{"formula": "ordered CdSe₀.₅Te₀.₅(112̄0) slab", "sg": "P3m1", "case": "4.5-Å-thick slab", "xc": "PBE+D3", "remark": "doubtful: it includes the strain energy of another functional's geometry", "surface energy γ [J m-2]": 0.30}
{"formula": "beta-yttrium pyrosilicate(110) slab", "case": "5.4-Å-thick slab", "xc": "LDA", "electron affinity [eV]": 2.97}
{"formula": "ordered HfSnS₁.₅Se₂.₅", "sg": "Cm", "case": "free-standing 2D crystal, 1 monolayer", "xc": "rev-vdW-DF2", "remark": "doubtful", "ionisation energy [eV]": 6.22}
{"formula": "Pd₁₂In₃Pb intermetallic", "sg": "Im3̄m", "xc": "PBE", "heat of formation [eV/atom]": -0.38}